Calculated properties

According to DFT (r2SCAN), Ir₂B (space group Pnnm, orthorhombic) (remark: without LO-TO splitting) has a top zone-centre optical mode of 612 1/cm. According to TASK, MgGeSe₃ (space group R3̄, rhombohedral) has a computed smallest direct gap of 1.115 eV.